In3PAs2 (P-3m1); r²SCAN; heat of formation: -0.13 eV/atom
Au2 Rb2 Se1 Te1 (Amm2, #38); SG4 (remark: doubtful: it includes the strain energy of another functional's geometry); heat of formation: -0.57 eV/atom
Cu5 Pd4 (Immm, #71); r²SCAN; heat of formation: -0.09 eV/atom
Cl2 Co1 S2 (C2/m, #12); TM (remark: doubtful: it includes the strain energy of another functional's geometry); heat of formation: -0.56 eV/atom
Au2 Bi1 Ni6 Sb1 Sn4 (P1, #1); r²SCAN+rVV10 (remark: doubtful: it includes the strain energy of another functional's geometry); heat of formation: -0.11 eV/atom
Mg1 Rh2 (P6_3/mmc, #194); GGA-PBEsol; heat of formation: -0.26 eV/atom
Hf2 Ir3 Mg1 (P4/mmm, #123); mBEEF (remark: doubtful: it includes the strain energy of another functional's geometry); heat of formation: -0.86 eV/atom
Ge4 Hf4 Mo1 Ta3 (Pm, #6); MACE-MPA-0 (machine-learned potential); heat of formation: -0.58 eV/atom
Au9Sn (C2/m); SevenNet-l3i5 (machine-learned potential); heat of formation: -0.03 eV/atom
Ba1 In4 Ir1 (Pmma, #51); r²SCAN+SOC (remark: doubtful: it includes the strain energy of another functional's geometry); heat of formation: -0.48 eV/atom
La1 S2 Y1 (R-3m, #166); rev-vdW-DF2 (remark: doubtful: it includes the strain energy of another functional's geometry); heat of formation: -2.28 eV/atom
La1 Nb1 O1 P1 (P4/nmm, #129); MS0 (remark: doubtful: it includes the strain energy of another functional's geometry); heat of formation: -2.11 eV/atom